DFT results

BEEF-vdW predicts that the neutral point defect La_{Ga} in Ga2La5Sn (I4/mcm) (32-atom cell) has a N(E) within ~0.4 eV of EF of 1.153 states/eV per atom.